Crystal  Space group  Functional  Volume [Å³/atom]
orthorhombic BrCs3Pd  Cmcm  optB86b-vdW  47